Simulation summary

Interstitial Ge in diamond cubic Si (space group Fd-3m) (charge +1, spin 1/2, about C3v symmetry, nucleus: Si with 4 Si at 2.34 to 2.49 Å and 1 Ge at 2.46 Å, 2.46 Å from the atom with the most spin, mean of 3 alike) was studied in r2SCAN on HSE06 geometries (remark: this charge is never the stable one; probably depends on the cell's size; the isotropic part lacks core polarization), where its isotropic ²⁹Si hyperfine parameter A_iso equals -32.4 MHz and its axial spin-dipolar term b of the ²⁹Si A-tensor (A∥ = a_iso + 2b) equals -2.26 MHz.